Computed values

Mo(CH2CHCHCH2)2_ads on molybdenum (110) was studied in rev-vdW-DF2, where its total net Bader charge summed over the adsorbate atoms equals -2.10 e, its Δφ on adsorption at 1.12 nm² per adsorbate equals -1.06 eV and its highest harmonic wavenumber of the adsorbate equals 3047 cm⁻¹.